compound & space group & theory & remark & result \\
\hline
Ag$_{2}$AuAsS$_{4}$ & I-4, #82 & r2SCAN + spin-orbit coupling & The undoped crystal's own electrons and holes change the coefficient by 10 μV/K or more up to 10¹⁸ per cm³ at 300 K, up to 10¹⁹ at 600 K and up to 10²⁰ at 900 K, and the second set's often at heavier doping and lower temperature too. Those values, of which some even have their sign reversed, hang on the gap, and on giving electrons and holes the same relaxation time. r2SCAN usually makes a gap too narrow. HSE06 gives these bands a gap of 0.83 eV & intrinsic σ/τ along the a axis at 300 K 0.037 ×10¹⁸ per Ω m s; intrinsic σ/τ along the a axis at 600 K 0.69 ×10¹⁸ per Ω m s; intrinsic σ/τ along the a axis at 900 K 2.1 ×10¹⁸ per Ω m s; undoped electrical conductivity over relaxation time along the c axis at 300 K 0.026 ×10¹⁸ per Ω m s; undoped electrical conductivity over relaxation time along the c axis at 600 K 0.53 ×10¹⁸ per Ω m s; undoped electrical conductivity over relaxation time along the c axis at 900 K 1.7 ×10¹⁸ per Ω m s \\
Bi$_{3}$SbTe$_{6}$ & R-3m, #166 & HSE06 + spin-orbit coupling & - & intrinsic conductivity per unit relaxation time (σ/τ) at T = 300 K 0.30 ×10¹⁸ per Ω m s; intrinsic conductivity per unit relaxation time (σ/τ) at T = 600 K 2.5 ×10¹⁸ per Ω m s; intrinsic conductivity per unit relaxation time (σ/τ) at T = 900 K 6.0 ×10¹⁸ per Ω m s \\